Calculated properties

* (001) orthorhombic Hf5Ru6Sn surface (Immm), 6.8 Å thin film: N12 electronic density of states near the Fermi level (within about 0.2 eV) 0.756 states/eV per atom
* tetragonal ordered Hf0.5Zr0.5O2 (I41md), neutral Zr vacancy (V_Zr), supercell size: 48 atoms: HSE06 (remark: doubtful: the result may have an error that comes from the set-up or the analysis) average outward movement of the atoms coordinating the defect site 0.009 Å